Computed values

| compound | symmetry | case | theory | remark | result |
|---|---|---|---|---|---|
| LaP2 | Cc | Sm substituting for La (site 2 of 4), 1 in 8 | r2SCAN | - | total spin moment m_s of the cell 5 μ_B; largest local spin magnetic moment μ_spin 5.360 μ_B |
| (010) La3Pt2NiZnSn2 surface | Amm2, no. 38 | thickness t = 12.9 Å | r2SCAN+rVV10 | - | γ_surf 1.24 J m-2 |
| hafnium iron germanide (HfFeGe) | P4/nmm, no. 129 | (001)-oriented surface, thickness t = 6.2 Å | PBEsol | - | γ_surf 1.27 J m-2 |
| WRh | P4/mmm | (110) surface, 9.7 Å film | WC | - | E_vac − E_F 4.32 eV |
| MgTiTa2O8 | C2 | Nb substituting for Ti, 1 in 4 | r2SCAN | - | total spin moment m_s of the cell 1 μ_B |
| Hf3ZrN3 | R3m | - | SevenNet-0 (machine-learned potential) | - | Hill-averaged shear modulus G_H 57.05 GPa; Young's modulus (Voigt–Reuss–Hill average) 155.5 GPa; stiffness matrix element C11 276.0 GPa; stiffness matrix element C12 144.7 GPa; stiffness matrix element C13 149.2 GPa; stiffness matrix element C33 260.1 GPa |
| TaNb3Ru4 | I4/mmm | - | PBEsol | doubtful: the cell and its end members may not have kept one structure | excess enthalpy over a mechanical mixture of P4/mmm TaRu and P4/mmm NbRu -0.370 meV per atom |
| scandium titanium arsenide (Sc5TiAs6) | C2/m, no. 12 | - | r2SCAN+SOC | doubtful: it includes the strain energy of another functional's geometry | E_form -1.51 eV atom⁻¹ |
| V5Rh4Pd intermetallic | P4/mmm, no. 123 | Ti-for-vanadium substitution (site 1 of 3), 10% Ti substitution | r2SCAN | - | unit cell dimension a 2.720 Å; unit cell dimension c 18.43 Å; mean dopant–neighbour distance over the 12 closest atoms 2.691 Å; ΔV/V (per-atom volumes) 0.944 % |
| CoPt2O6 | P-31m | - | PBEsol | - | atomic volume 10.2 A^3/atom |
| sodium gallium oxide (NaGaO2) | I-42d, no. 122 | (110)-oriented surface, thickness t = 5.5 Å | PBEsol | - | E_vac − E_CBM 3.17 eV |
| Ca2Au4SO7 | P1, no. 1 | near configuration | HSE06 | - | theoretical largest energy gap near the Fermi level 2.497 eV; theoretical ε(lowest unoccupied) − ε(highest occupied) 2.497 eV; pair interaction energy (negative = attractive) -0.488 eV |